DFT results

Within r2SCAN, MnIn2GeO6 (R3) is found to have a lattice parameter a of 5.309 Å and a c-axis lattice parameter of 14.08 Å. A neutral missing yttrium atom in YRu2GeP (I4mm) (vs. pure elements, 25 atoms/cell) was studied in HSE06 (remark: doubtful: it includes the strain energy of another functional's geometry), where its E_form equals 4.78 eV. Ti6CN2 (P42/mnm) was studied in PET-MAD-S 1.6 (machine-learned potential), where its atomic volume equals 12.6 Å3/atom. ordered Al2Sn0.5Si0.5Se (I-4) was studied in r²SCAN-L, where its atomic volume equals 25.0 Å3/atom. The (11-20) surface of TiIrGe (P-6m2) (6.4 Å thick) was studied in HSEsol (remark: doubtful: it includes the strain energy of another functional's geometry), where its specific surface energy equals 2.29 J/m². CsPbInBr4Cl2 (C2) was studied in HSE06, where its theoretical band gap equals 3.75 eV. Antimony substituting for zinc in sodium zinc arsenate (NaZnAsO4) (I-4) (substitution level 1/5) was studied in r2SCAN, where its c-axis lattice parameter equals 8.414 Å, its average distance from the dopant site to its 4 nearest neighbors equals 2.127 Å and its volumetric strain based on volume per atom equals 3.462 %. Within LDA, a neutral missing antimony atom (site 1 of 4) in In5Al2Sb7 (Imm2) (vs. pure elements, 28 atoms/cell) (remark: doubtful: it includes the strain energy of another functional's geometry) is found to have an E_form of 2.82 eV. Within r2SCAN, tin substituting for vanadium in CoVO4 (C2/m) (substitution level 1/6) is found to have a total spin magnetic moment of the cell of 3 μ_B and a highest spin moment of any atom of 1.742 μ_B. The (111) surface of Y2FeGa6 (Fm-3m) (4.9 Å thick) was studied in HSE06, where its total magnetic moment per atom equals 0.24 Bohr magnetons per atom. Within r2SCAN, the (100) surface of Na2ZnSiSe4 (I-4) (16.6 Å thick) is found to have an ionization energy of 6.02 eV. Within PBEsol, CdPb5S6 (C2/m) is found to have an atomic volume of 24.7 Å3/atom. Pt substituting for Cu in Bi2CuO4 (P4/ncc) (1 in 4) was studied in r2SCAN (remark: not the ground state), where its lattice parameter a equals 8.559 Å, its c-axis lattice parameter equals 5.859 Å, its average distance from the dopant site to its 4 nearest neighbors equals 2.014 Å and its volumetric strain based on volume per atom equals 1.646 %. Within PBEsol, PdNi2 (P-3m1) is found to have a transverse wave speed c_T in a polycrystalline solid of 2.902 km/s and a Debye temperature from elastic wave velocities of 422.9 K. Within PET-MAD-S 1.6 (machine-learned potential), gallium substituting for indium in bismuth indate (BiInO3) (R3c) (substitution level 1/8) is found to have a substitution energy E_sub of -0.34 eV. Within mTASK, a neutral missing palladium atom (site 3 of 4) in ScCr2Pd9 (P4/mmm) (48-atom host supercell) (remark: not the ground state; doubtful) is found to have a total spin magnetic moment of the cell of 30.11 μ_B.